Simulation summary

* TaBr5(ads) → TaBr4(ads) + Br(ads) on ε-TaN(10-11) (N termination): rev-vdW-DF2 (remark: this method missed its lab check; it probably has a faster way to split; a reactant or product has no intact minimum) energy of the transition state relative to the gas-phase reactant -4.44 eV
* amorphous InGaZnO4 of low density (4.75 g/cm³), O atom (bonded to 2 Ga and 1 Zn; 3.37 Å from the defect) at an O vacancy holding one H (charge +1; as H on metal; the missing O was bonded to 2 In, 1 Ga and 1 Zn; nearest metals Ga at 2.0 Å, In at 2.0 Å, In at 2.5 Å, Zn at 2.8 Å and Zn at 3.5 Å): LAK on r2SCAN geometries (remark: such values missed their lab check; a learned potential made the glass; the sign means little, as η is near 1) quadrupole coupling C_Q of ¹⁷O 4.63 MHz
* gaseous ZrCl(OMe)⁺, cation of: chloro(methoxo)zirconium: ωB97M-V//ωB97X-D3(BJ) ground-state spin multiplicity 2
* COOH adsorbed on tetragonal MoSi2(110) with mixed Mo/Si termination: r2SCAN+rVV10//rev-vdW-DF2 (remark: the same calculation in rev-vdW-DF2 missed its lab check) formation energy (against H2O(g), CH4(g) and H2(g)) 1.40 eV